First-principles data

Calculations on Cr2NaKF8 (space group Immm) with DFT (PBEsol) yield an enthalpy of formation of -2.65 eV atom⁻¹.
As measured, NbN (hexagonal) has a formation enthalpy of -1.21 eV/atom (298 K). With DFT (r2SCAN), we obtain for δ′-NbN an enthalpy of formation of -1.14 eV atom⁻¹.
Calculations on AlGaIn2As4 (space group P3m1) with DFT (PBE) yield an enthalpy of formation of -0.29 eV atom⁻¹.
With DFT (PBE), we obtain for CuPbS2 (space group P4/mmm) an enthalpy of formation of -0.07 eV atom⁻¹.
Calculations on K4Cl3Br (space group Pmmm) with DFT (PBE) yield an enthalpy of formation of -2.02 eV atom⁻¹.
With DFT (r2SCAN), we obtain for HfTaN (space group P4/nmm) an enthalpy of formation of -0.83 eV atom⁻¹.
Calculations on Sn2SSe (space group R-3m) with DFT (r2SCAN) yield an enthalpy of formation of -0.41 eV atom⁻¹.
With MACE-MPA-0+D3(BJ) (machine-learned potential), we obtain for CaSrHf2O6 (space group P4/mmm) an enthalpy of formation of -3.55 eV atom⁻¹.